Task: estimate the DFT (r2SCAN) result for Al on Hf's site next to Al on Hf's site in HfZrO4 (Pc) (polar orthorhombic phase, Hf and Zr in alternate (001) planes, charge -2) (remark: such values missed their lab check, which had only other elements).
Answer: initial-state shift in Zr 3d core-electron binding energy (ΔCEBE) from its perfect-crystal value, for a single atom 2.7 Å from the defect center -0.33 eV, initial-state shift in Zr 3d core-electron binding energy (ΔCEBE) from its perfect-crystal value, for a single atom 3.4 Å from the defect center -0.64 eV, initial-state shift in Hf 4f core-electron binding energy (ΔCEBE) from its perfect-crystal value, for a single atom 4.3 Å from the defect center -0.56 eV and initial-state shift in Zr 3d core-electron binding energy (ΔCEBE) from its perfect-crystal value, for a single atom 5.3 Å from the defect center -0.53 eV

Task: estimate the DFT (r2SCAN) result for the Hᵢ–Hᵢ pair in zircon-type ZrSiO₄ (charge state 0) (remark: such values missed their lab check, which had only other elements).
Answer: initial-state shift in Zr 3d core-electron binding energy (ΔCEBE) from its perfect-crystal value, for a single atom 2.2 Å from the defect center 0.21 eV and initial-state contribution to the Zr 3d XPS binding-energy shift from the pristine crystal, averaged over 2 atoms 2.8 Å from the defect centre 0.11 eV

Task: estimate the DFT (r2SCAN) result for the Mg_Zr–V_O pair in monoclinic zirconia (P2₁/c) (O site (3 × Zr, 2.05–2.16 Å), q = 0) (remark: such values missed their lab check, which had only other elements).
Answer: initial-state shift in Zr 3d core-electron binding energy (ΔCEBE) from its perfect-crystal value, for a single atom 2.9 Å from the defect center 0.00 eV, initial-state shift in Zr 3d core-electron binding energy (ΔCEBE) from its perfect-crystal value, for a single atom 3.2 Å from the defect center -0.06 eV, initial-state shift in Zr 3d core-electron binding energy (ΔCEBE) from its perfect-crystal value, for a single atom 3.3 Å from the defect center 0.22 eV and initial-state shift in Zr 3d core-electron binding energy (ΔCEBE) from its perfect-crystal value, for a single atom 5.7 Å from the defect center 0.31 eV